DFT results

Calculations on the reaction O-[C5H13O2Si]* + RuCp2 → O-Ru(C5H5)* + [C5H13O2Si]C5H5 (RuCp2 = bis(cyclopentadienyl)ruthenium) at a full inhibitor layer of trimethoxy(propyl)silane (bound by Si(nPr)(OMe)3 + H* → SiC5H13O2* + CH4O; 2.8 per nm²), less one molecule per cell, on a-SiO2 slab with 4.1 surface OH per nm² (10 Pa gas pressure, 1.45 nm² cell) with transition-state theory on HSE06-D3(BJ)//r2SCAN+rVV10 (remark: not checked against measurements; a higher saddle may lie on the way; from a constrained structure, not a true saddle; one patch of a glass that a learned potential made; the slab has a lower form; with estimated vibrations) yield a log10 of the first-order rate constant for reaction of the adsorbed species, in s⁻¹, at 250 °C of -27.2.

Calculations on the reaction O-[C3H9Si]* + Hf(NMe2)4 → O-Hf(NMe2)3* + [C3H9Si]NMe2 (Hf(NMe2)4 = tetrakis(dimethylamido)hafnium) at a full inhibitor layer of (dimethylamino)trimethylsilane (bound by SiMe3(NMe2) + H* → SiC3H9* + C2H7N; 2.5 per nm²), less one molecule per cell, on amorphous HfO2 with 6.7 OH per nm² (1.19 nm² cell, gas at 10 Pa) with transition-state theory on rev-vdW-DF2//r2SCAN+rVV10 (remark: not checked against measurements; from a constrained structure, not a true saddle; one patch of a glass that a learned potential made; other bonds change too; with estimated vibrations) yield a log10 of the first-order rate constant for reaction of the adsorbed species, in s⁻¹, at 250 °C of -8.2.

With transition-state theory on ωB97M-V//r2SCAN+rVV10, we obtain for the reaction [C5H7O2]* + Mo(cht)(CO)3 → [C5H7O2]Mo(cht)(CO)2* + CO (Mo(cht)(CO)3 = tricarbonyl(cycloheptatriene)molybdenum) at a full inhibitor layer of acetylacetone (enol) (bound by Hacac + OH* → C5H7O2* + H2O; 3.6 per nm²), less one molecule per cell, on a-Al2O3 slab with 7.2 surface OH per nm² (10 Pa gas pressure, 1.11 nm² cell) (remark: not checked against measurements; a lower path may exist; from a constrained structure, not a true saddle; one patch of a glass that a learned potential made; the slab has a lower form; the top may be a constrained point on the way into the layer; with estimated vibrations) a log10 of the first-order rate constant for reaction of the adsorbed species, in s⁻¹, at 250 °C of -16.4.

With transition-state theory on optB88-vdW//r2SCAN+rVV10, we obtain for the reaction [C11H19O2]* + Ru(tmm)(CO)3 → [C11H19O2]Ru(tmm)(CO)2* + CO (Ru(tmm)(CO)3 = tricarbonyl(trimethylenemethane)ruthenium) at a full inhibitor layer of 2,2,6,6-tetramethyl-3,5-heptanedione (enol) (bound by Hthd + NH2* → C11H19O2* + NH3; 1.7 per nm²), less one molecule per cell, on NH2/NH-terminated amorphous Si3N4 (4.3 NH2/nm², 4.3 NH/nm²) (10 Pa gas pressure, 1.16 nm² cell) (remark: not checked against measurements; an unconfirmed saddle; its edge-sharing tetrahedra may be unusually reactive; one patch of a glass that a learned potential made; the reference layer relaxed to a lower form; the slab has a lower form; with estimated vibrations) a log10 of the first-order rate constant for reaction of the adsorbed species, in s⁻¹, at 250 °C of -7.0.